Simulation summary

According to PBE, CaMoS2Cl (space group I-4m2) has a N(E) within ~0.2 eV of EF of 0.548 states/eV per atom.